First-principles data

crystal & space group & functional & remark & formation energy from the elements [eV per atom] \\
\hline
Ti3Ru3GeSi2 & P-62m, hexagonal & r2SCAN meta-GGA & - & -0.8 \\
Li2BaSe2 & I4/mmm, tetragonal & HSE06 hybrid DFT & - & -1.7 \\
YScCu2O2Te2 & P4mm, tetragonal & HSE06 hybrid DFT & - & -1.9 \\
K4H2SeSI2 & Pm, monoclinic & r2SCAN+D3(BJ)-ATM & - & -1.3 \\
CaCuTeF & P4/nmm, tetragonal & DFT (PBEsol) & - & -1.9 \\
Cu2MnSnOSe3 & Cm, monoclinic & r2SCAN meta-GGA & - & -0.6 \\
Sc2O2Te & P-3m1, trigonal & DFT (PBEsol) & - & -2.8 \\
LaAuOSe & P4/nmm, tetragonal & MS1 & - & -2.0 \\
FrRbSeS3 & Cm, monoclinic & r2SCAN meta-GGA & doubtful: it relaxed to a cell whose proportions differ from the given one's by over 8% & -0.7 \\
K4PdPtH4 & Cmmm & mBEEF & - & -0.4 \\
Mg2GaPN4 & Pmn21, orthorhombic & PET-MAD-S 1.6 (machine-learned potential) & - & -1.0 \\
BaFeRhP2 & I-4m2, tetragonal & r2SCAN meta-GGA & - & -0.9 \\